First-principles data

According to r²SCAN, Ba2O9SrTi3 in Pm (biaxial ε∥ = +2.4%, (001) plane) (remark: doubtful) has a lattice constant c of 11.72 Å, a longest distance from Ba to its first shell of neighbours of 2.946 Å and a strain normal to the (001) plane of -2.204 %.
According to GGA-PBEsol, BiFe2O6Ti in R3 (+2.4% uniaxial deformation along [1-100]) (remark: not the ground state) has a lattice constant c of 14.07 Å, a density of 6.693 g/cm³, a mean distance to the nearest neighbour of 1.977 Å, a shortest distance from Fe to its first shell of neighbours of 1.940 Å and a mean transverse strain of -0.920 %.
At the GGA-PBEsol level, Ru7Rh3 in P3m1 (+1% biaxial strain in the (10-10) plane) shows a lattice constant c of 21.54 Å, a density of 12.44 g/cm³, a mean distance to the nearest neighbour of 2.629 Å, a shortest distance from Rh to its first shell of neighbours of 2.658 Å, a longest distance from Rh to its first shell of neighbours of 2.735 Å and a strain normal to the (10-10) plane of -0.659 %.
According to GGA-PBEsol, B2CS in R3m (at p = 1.5 GPa) (remark: doubtful) has a lattice constant c of 14.68 Å.
According to GGA-PBEsol, Cu5Ni in P4/mmm (-0.5% uniaxial deformation along [100]) has a lattice constant c of 10.66 Å, a density of 9.353 g/cm³, a mean distance to the nearest neighbour of 2.487 Å, a shortest distance from Ni to its first shell of neighbours of 2.475 Å, a longest distance from Ni to its first shell of neighbours of 2.509 Å and a mean transverse strain of 0.165 %.
According to GGA-PBEsol, MgCdZnO3 in P-3m1 (+1% biaxial strain in the (11-20) plane) has a lattice constant c of 15.55 Å, a density of 6.418 g/cm³, a mean distance to the nearest neighbour of 2.166 Å, a shortest distance from Zn to its first shell of neighbours of 2.137 Å, a longest distance from Zn to its first shell of neighbours of 2.210 Å and a strain normal to the (11-20) plane of -0.860 %.
According to r²SCAN, Pb2Sn4SSe5 in Cm (-1.5% uniaxial strain along [001]) has a lattice constant c of 7.441 Å.
At the GGA-PBE level, MgZn5O6 in P31m (+1% biaxial strain in the (10-10) plane) shows a lattice constant c of 5.329 Å, a density of 4.978 g/cm³, a mean distance to the nearest neighbour of 2.001 Å, a shortest distance from O to its first shell of neighbours of 1.992 Å, a longest distance from O to its first shell of neighbours of 2.022 Å and a strain normal to the (10-10) plane of -1.018 %.
According to GGA-PBEsol, hcp copper (biaxial ε∥ = +1.5%, (10-10) plane) has a lattice constant c of 4.183 Å, a density of 9.148 g/cm³, a mean distance to the nearest neighbour of 2.505 Å, a shortest distance from Cu to its first shell of neighbours of 2.505 Å, a longest distance from Cu to its first shell of neighbours of 2.561 Å and a strain normal to the (10-10) plane of -1.467 %. When unstrained Cu (fcc, Fm-3m) is measured, the density is 8.94 g/cm³.
According to LDA, CrTiCN in P4/mmm (-2% uniaxial strain along [100]) (remark: not the ground state) has a lattice constant c of 4.062 Å, a density of 6.013 g/cm³, a mean distance to the nearest neighbour of 2.031 Å, a shortest distance from C to its first shell of neighbours of 2.031 Å, a longest distance from C to its first shell of neighbours of 2.069 Å and a mean transverse strain of 0.522 %.
According to PBE+D3(BJ), CuO2Sn in P4mm (biaxial ε∥ = -2.4%, (001) plane) (remark: doubtful) has a lattice constant c of 4.409 Å, a density of 5.774 g/cm³ and a strain normal to the (001) plane of 3.961 %.
At the GGA-PBEsol level, Al5Rh2Ru3 in P4/mmm (biaxial ε∥ = -2%, (100) plane) shows a lattice constant c of 14.58 Å, a density of 8.315 g/cm³, a mean distance to the nearest neighbour of 2.548 Å, a shortest distance from Rh to its first shell of neighbours of 2.575 Å, a longest distance from Rh to its first shell of neighbours of 2.576 Å and a strain normal to the (100) plane of 1.862 %.
According to GGA-PBEsol, tetragonal tungsten disilicide in I4/mmm (-1% uniaxial deformation along [100]) has a lattice constant c of 7.829 Å, a density of 9.990 g/cm³, a mean distance to the nearest neighbour of 2.596 Å, a shortest distance from Si to its first shell of neighbours of 2.593 Å, a longest distance from Si to its first shell of neighbours of 2.618 Å and a mean transverse strain of 0.198 %. Experiment gives unstrained WSi2 (C11, I4/mmm) a = 3.211, c = 7.868 Å. Experiment gives unstrained WSi2 (MoSi2 type (C11b), I4/mmm) a density of 9.75 g/cm³ (X-ray density).
According to GGA-PBEsol, CGe2Pb in R3m (biaxial ε∥ = +0.8%, (11-20) plane) has a lattice constant c of 19.27 Å, a density of 7.247 g/cm³, a mean distance to the nearest neighbour of 2.184 Å, a shortest distance from C to its first shell of neighbours of 1.975 Å, a longest distance from C to its first shell of neighbours of 1.975 Å and a strain normal to the (11-20) plane of -0.426 %.
At the GGA-PBEsol level, AsBiFe2K in I4mm (biaxial ε∥ = +0.75%, (100) plane) shows a lattice constant c of 16.89 Å, a density of 6.793 g/cm³, a mean distance to the nearest neighbour of 2.607 Å, a shortest distance from Fe to its first shell of neighbours of 2.367 Å, a longest distance from Fe to its first shell of neighbours of 2.683 Å and a strain normal to the (100) plane of -1.823 %.
According to GGA-PBEsol, In2N5Sc2Y in R-3m (biaxial ε∥ = +0.5%, (11-20) plane) has a lattice constant c of 39.49 Å, a density of 6.415 g/cm³, a mean distance to the nearest neighbour of 2.298 Å, a shortest distance from N to its first shell of neighbours of 2.257 Å, a longest distance from N to its first shell of neighbours of 2.353 Å and a strain normal to the (11-20) plane of -0.294 %.